Calculated properties

Pt2Mo-type VNi2 [Immm, no. 71], -1.5% (010) biaxial strain
functional: DFT-PBEsol
electronic DOS in a window of about ±0.2 eV centered on the Fermi energy: 0.829 states/eV per atom
average Fermi velocity: 3.678 10⁵ m/s
elastic strain energy: 3.631 meV/atom
mean biaxial stress (tension positive): -3.594 GPa

CrMoO6 [P4/mmm, no. 123], at 5 GPa
functional: DFT-PBE
electronic DOS in a window of about ±0.2 eV centered on the Fermi energy: 0.416 states/eV per atom
spin polarization near E_F: -36.03 %
largest on-site spin moment: 0.290 μ_B

Cr3Ta3C4 [P-3m1, no. 164], at 5 GPa
functional: LAK
electronic DOS in a window of about ±0.2 eV centered on the Fermi energy: 0.295 states/eV per atom
spin polarization near E_F: 2.32 %
largest on-site spin moment: 2.536 μ_B

ordered In0.5Al0.5 [R-3m, no. 166]
functional: PW91
electronic DOS in a window of about ±0.2 eV centered on the Fermi energy: 0.453 states/eV per atom

D019 Fe3Sn [P63/mmc, no. 194], nonmagnetic calculation
functional: DFT-PBE
electronic DOS in a window of about ±0.2 eV centered on the Fermi energy: 3.106 states/eV per atom
energy relative to the ferromagnetically initialized state: 464.4 meV per Fe atom

MoNi2Al [Fm-3m, no. 225]
functional: DFT (LDA)
electronic DOS in a window of about ±0.2 eV centered on the Fermi energy: 0.802 states/eV per atom
average Fermi velocity: 3.352 10⁵ m/s

HgZnOSe [P3m1, no. 156], lattice parameters set to HgZnOS values
functional: DFT-PBEsol
electronic DOS in a window of about ±0.2 eV centered on the Fermi energy: 0.296 states/eV per atom
average Fermi velocity: 2.666 10⁵ m/s

A15 Ti3Pt, under uniaxial strain of -1.5% in the [111] direction
functional: rev-vdW-DF2
electronic DOS in a window of about ±0.2 eV centered on the Fermi energy: 1.215 states/eV per atom